When a (001) slab of LuN (No. 225) (14.1 Å thick film) is calculated with PBEsol, the average distance from each atom to its closest neighbor is 2.294 Å, the height difference between the highest and lowest nuclei in the film is 11.62 Å and the minimum distance between any two atoms is 2.266 Å. When a (11-20) slab of K₄BePAs (No. 160) (14.2 Å thick film) is calculated with LDA, the VBM depth below vacuum is 2.45 eV. When ordered Ge₀.₇₅Si₀.₂₅O₂ (No. 5) is calculated with MS2, the theoretical largest gap near EF is 4.263 eV and the theoretical E_LUMO − E_HOMO is 4.263 eV. When LuCuAuIn (No. 216) is calculated with PET-OMat-S (machine-learned potential), the transverse wave speed cT in a polycrystalline solid is 1.470 km/s and the elastic Debye temperature θD is 184.6 K.